hexagonal WSe3 (P6/mmm, No. 191) by PET-OMAD-S (machine-learned potential) → shear modulus (Hill average) 27.47 GPa, Young's modulus (Hill average) 71.96 GPa, elastic constant C11 124.4 GPa, elastic constant C12 34.36 GPa, elastic constant C13 20.96 GPa, elastic constant C33 168.7 GPa
orthorhombic ordered Ge0.125Si0.875 (Amm2, No. 38), ε_biax = +1% in the (100) plane by GFN1-xTB (tight binding) → calculated smallest direct gap 0.385 eV